Computed values

- monoclinic Ga₂O₃, arsenic substitutional on oxygen (As_{O}), O site with Ga coordination number 3 and average bond distance 1.91 Å, supercell moment 1 μB for charge 0, 0 μB for charge -1: DD-r2SCAN (remark: one charge is never the lowest (negative U)) mass-weighted displacement ΔQ between the charge states (0/-1) 3.54 amu^½ Å, largest displacement of an atom between the charge states (0/-1) 0.25 Å
- [Au(C₂O₄)(OH)(H₂O)] species in an aqueous medium, square planar, singlet, ligand bound by 2 carboxyl O; ligand, in any protonation state: oxalate: ωB97M-V/SMD//B3LYP-D4 with no outer waters HOMO energy -10.618 eV, LUMO energy (may be a diffuse state) -1.427 eV, continuum solvation energy -144.2 kJ/mol, dipole moment 14.48 D
- an O vacancy in amorphous InGaZnO4 of low density (5.53 g/cm³), mean over samples, Fermi level at the conduction band minimum, against ½O2: r2SCAN (remark: a learned potential made the glass; not checked against measurements) lowest formation energy plus long-range migration barrier (charge +2) 3.66 eV
- (101) face of alpha-cristobalite SiO₂ carrying 4.9 hydroxyls per square nanometre as single silanols, surface O atom (bonded to H and Si, and to Al of the adsorbate; 0.1 Å below the adsorbate-free surface's top heavy atom) beside the adsorbed product of the step O-AlEt2* + H2O → O-AlEt(OH)* + C2H6 (earlier: AlEt3 monomer binds at O-H and loses Et as C2H6), areal coverage of 0.61 per square nanometer: PBEsol ΔSCF on r2SCAN+rVV10 geometries (remark: its lab check passed, but had no case like this; the product may have lower forms) core-level O 1s binding energy (from the vacuum level of the adsorbate-free surface, calibrated to one measured line) 539.87 eV, core-level O 1s binding-energy shift (relative to the substrate's own line) 1.93 eV
- YMgCu₄ (F-43m, no. 216), single-crystalline, (110) top surface, I ∥ [1-10], specularity parameter p = 0 at all surfaces: r2SCAN + a Boltzmann size-effect model (remark: not checked against measurements; its bulk resistivity comes from a calculation that missed its lab check) square-wire resistivity at 295 K (5 nm wide) 37.3 μΩ cm, square-wire resistivity at 295 K (10 nm wide) 25.1 μΩ cm, square-wire resistivity at 295 K (20 nm wide) 19.1 μΩ cm
- Σ7 (321)[-111] symmetric tilt grain boundary in bcc W, uniaxial strain along the GB normal at 0 K with no lateral strain, 60-site bicrystal supercell, shortest dimension 5.5 Å, 13 Å between GBs, E_cut = 520 eV, zero strain at the clean bicrystal length, positive in tension: r2SCAN (remark: not fully relaxed) normal stress (at 12% strain) 19.1 GPa
- N segregated at the Σ9 (114)[1-10] symmetric tilt grain boundary in bcc Mo, Γ = 1/0.84 atoms/nm²: r2SCAN (remark: only its sign was checked against measurements) Rice-Wang change in the work of separation per solute atom (negative if embrittling) (solute at its most stable site on either fracture surface) -0.67 eV, change in the work of separation per area (solute at its most stable site on either fracture surface) -0.13 J/m²
- near-interfacial H_i defect in an a-Al₂O₃/a-InGaZn₄O₇ stack, distance to interface 2 = 3.9 Å, in a-InGaZn₄O₇, CN(O) = 1 at q = +1, CN(In) = 1 and CN(Zn) = 1 at q = -1: TASK (remark: one site in one model; shallow levels aren't counted; includes a wider rearrangement of the stack; its depth differs with its charge) stable charge across the gap of amorphous InGaZn4O7 1 e
- bare Ru(0001), (1,3-cyclohexadiene)(p-cymene)ruthenium adsorbed on a full inhibitor layer of butanethiol (bound by BuSH → C4H9S* + ½ H2; 5.7 per nm²), less one molecule per cell,, 1.57 nm² cell: optB88-vdW//r2SCAN+rVV10 (remark: not checked against measurements) molecular adsorption energy (negative if bound) -1.08 eV
- gas-phase dissociation InH3(py)⁺ (in loosely held pieces) → InH2(py) + H⁺, py: pyridine: ωB97M-V//ωB97X-D3(BJ) (remark: not checked against measurements) dissociation energy at 0 K 9.20 eV
- gas-phase dissociative ionization e⁻ + BCl2(NMe3) → BCl2 + NMe3⁺ + 2 e⁻: PBE0-D3(BJ)//ωB97X-D3(BJ) (remark: not checked against measurements) thermochemical threshold energy at 0 K 9.02 eV
- the reaction Al(CH3)3* → Al(CH3)2* + CH3* on Al/Ni-terminated NiAl(110) precovered with 1.2 acac per nm², 1.64 nm² cell, acac: acetylacetonate: harmonic transition-state theory on RPBE//rev-vdW-DF2 (remark: may be too fast, as any rise to the separated fragments isn't counted) log10 of the reaction probability per collision from the gas (300 °C, if the layer doesn't block it) -7.9
- A-type La₂O₃, interstitial ruthenium atom (Ruᵢ): r2SCAN (remark: this charge state isn't settled) distance from the Ru atom to its nearest neighbour, O (charge +4) 2.08 Å
- reaction Rh(hfac)(CO)2(g) + 15/2 H2O2(g) → Rh(s) + 2 CF2O(g) + 5 CO2(g) + 7 H2O(g) + 2 HF(g), hfac: hexafluoroacetylacetonate: ωB97M-V with measured sublimation enthalpies (remark: this method missed its lab check) reaction enthalpy at 298 K -26.12 eV
- clean Si(100)-p(2×2) surface with asymmetric dimers, Cl atom (bonded to Hf, and to Si of the surface; one of 2 alike) of intact adsorbed HfCl4, areal coverage of 0.85 per square nanometer: HSE06 ΔSCF on r2SCAN+rVV10 geometries (remark: not checked against measurements; at best metastable, as a reacted form is lower) core-level Cl 2p3/2 binding-energy shift (relative to Cl bonded to Hf in gaseous HfCl4) -1.26 eV
- (-131) twin grain boundary in monoclinic HfO₂: HSE06 (remark: not checked against measurements) work of separation 2.39 J/m²
- a-Ga-Zn-O (cation ratio Ga:Zn = 1:2), Zn atom (neighbours O at 1.91, 1.92 and 1.95 Å; H at 1.66 Å; nearest metal Zn at 2.81 Å; 1.66 Å from the defect) at an O vacancy holding two H (charge 0; as two H on metals; the missing O was bonded to 2 Ga and 1 Zn; nearest metals Ga at 1.8 Å, Zn at 2.0 Å, Zn at 2.5 Å, Zn at 2.6 Å and Zn at 3.5 Å): LAK ΔSCF on r2SCAN geometries (remark: not checked against measurements; a learned potential made the glass; includes a lasting rearrangement of the glass) core-level Zn 2p binding-energy shift (relative to its element's mean in the defect-free film) -0.38 eV
- Rh(C₂H₅)(PF₃)₂(a) → Rh(PF₃)₂(a) + C₂H₅(a), RhAl(110), Al/Rh termination: RPBE//rev-vdW-DF2 (remark: this method puts whole depositions too far uphill) reaction energy (each species adsorbed separately) -0.58 eV
- zircon-type HfSiO₄, sulfur substitutional on oxygen (S_{O}): DD-RSH-CAM distance from the S atom to its nearest neighbour, Si (charge -2) 2.35 Å, displacement of the S atom from the lattice site (charge -2) 0.25 Å
- TiSi (Pnma, no. 62), at stoichiometry: RPBE + transition-state theory with r2SCAN vibrations (remark: the same calculation in r2SCAN missed its lab check on diffusion in compounds; leaves out a mechanism that could be faster; a lower path may exist) Arrhenius activation energy at 300 °C of the net-transport (not tracer) diffusivity of whole formula units (along c) 5.33 eV, log10 of the net-transport (not tracer) diffusivity of whole formula units in cm²/s at 100 °C (along c) -70.3, log10 of the net-transport (not tracer) diffusivity of whole formula units in cm²/s at 300 °C (along c) -45.2, log10 of the net-transport (not tracer) diffusivity of whole formula units in cm²/s at 400 °C (along c) -38.3
- elementary step SiBrN(CH₃)₂* + * → SiN(CH₃)₂* + Br* on Mo₃Si(110) with Si termination: r2SCAN+rVV10//rev-vdW-DF2 (remark: not checked against measurements) reaction energy (each species adsorbed separately) 0.21 eV
- amorphous InGaZnO_x (In/Ga/Zn molar ratio 1/1/4), Zn atom (bonded to 4 O at 1.88 to 2.19 Å), pristine structure from quench run 4: LAK on r2SCAN geometries (remark: such values missed their lab check; a learned potential made the glass) quadrupole coupling C_Q of ⁶⁷Zn -32.0 MHz
- low-k organosilicate glass (SiCOH) with a 1:1 CH3:Si ratio (Si₂₂C₂₂O₃₃H₆₆ supercell), reaction Si-O + NH3 → Si-NH2 + H-O of one molecule with one Si-O bond, one bond chosen as representative, 1.63 Å long, coordination 3 O + 1 C at the attacked Si and 2 Si at the leaving O, angle at that O 133°: r2SCAN on r2SCAN+rVV10 geometries (remark: not checked against measurements; the glass is a bond-switching model) energy of the molecule beside the bond before it reacts (relative to the free gas and the empty glass) 0.05 eV
- amorphous InGaZnO_x (In/Ga/Zn molar ratio 4/2/3), O atom (bonded to 3 In and 1 Zn; to 3 In without the defect; 2.54 Å from the defect) at an O vacancy holding one H (charge +1; as H on metal; the missing O was bonded to 1 In, 1 Ga and 1 Zn; nearest metals Ga at 2.0 Å, Zn at 2.0 Å, In at 2.2 Å, In at 3.2 Å and In at 3.3 Å): r2SCAN (remark: such values missed their lab check; a learned potential made the glass; includes a lasting rearrangement of the glass) quadrupole coupling C_Q of ¹⁷O -1.98 MHz, field-gradient asymmetry η 0.78
- a free-standing (010) film of 8 cation layers cut from monoclinic (P21/c) Hf0.5Zr0.5O2, Hf and Zr in alternate planes, bare: r2SCAN+rVV10 (remark: not checked against measurements) surface stress along the cell's 5.11 Å edge (positive if tensile) 0.91 N/m, surface stress perpendicular to the cell's 5.11 Å edge (positive if tensile) 4.66 N/m, magnitude of the shear surface stress along the cell's 5.11 Å edge 0.37 N/m
- monoclinic P21/c phase of ZrO₂ with 1.56% uncompensated vacancies on the O sublattice, lattice-matched to the (001) plane of the polar phase at +2% biaxial strain, in its own lowest-energy orientation, Zr₃₂O₆₃ supercell: r2SCAN+rVV10 effective coordination number of Zr 6.6, mean bond length of Zr 2.138 Å, effective coordination number of O 3.4, mean bond length of O 2.141 Å
- gaseous GeCl3(O2CH)⁻, doublet, anion of: trichloro(formato)germane: ωB97X-D3(BJ) Hirshfeld charge on the Ge atom 0.30 e, least positive Hirshfeld charge on one Cl atom -0.33 e, most positive Hirshfeld charge on one Cl atom -0.26 e, Hirshfeld charge on the formato ligand -0.38 e, Hirshfeld spin population on the Ge atom 0.43, lowest Hirshfeld spin population on one Cl atom 0.07
- reaction CH3NH2* → CH3* + NH2* on Si/Ti-terminated C54-TiSi2(131) (axes a < b < c): harmonic transition-state theory on r2SCAN+rVV10//rev-vdW-DF2 (remark: the same calculation in rev-vdW-DF2 missed its lab check on barriers) log10 of the forward rate constant in s⁻¹ (200 °C) -7.8, log10 of the forward rate constant in s⁻¹ (300 °C) -4.3, log10 of the forward rate constant in s⁻¹ (400 °C) -1.8, log10 of the backward rate constant in s⁻¹ (300 °C, per site at unit coverages) -8.4, log10 of the reaction probability per collision from the gas (300 °C) -5.9
- CHNH* → CH* + NH* on Ni-terminated δ-Ni₂Si(100) (b < a < c): rev-vdW-DF2 C-N distance in the transition state (breaking bond) 2.07 Å, magnitude of the transition state's imaginary frequency (rigid slab) 356 cm-1, net Bader charge on the adsorbate in the transition state -1.67 e, zero-point correction to the forward barrier -0.12 eV
- RuI₂(CO) → RuI(CO) + I (gas phase): PBE0-D3(BJ)//ωB97X-D3(BJ) (remark: not checked against measurements; a ground state's spin is unsure) bond dissociation energy at 0 K 2.52 eV
- Pt2Si3 (P63/mmc): r2SCAN+rVV10//rev-vdW-DF2 (remark: has imaginary modes) formation energy -0.5 eV per atom
- isolated neutral Ar–Y atom pair, lowest unrestricted SCF solution located: scalar-relativistic r2SCAN expectation value of S² (0.25 Å apart) 0.78, expectation value of S² (0.3 Å apart) 0.79, expectation value of S² (0.35 Å apart) 0.81, expectation value of S² (0.4 Å apart) 0.75, expectation value of S² (0.45 Å apart) 0.75, expectation value of S² (0.5 Å apart) 0.75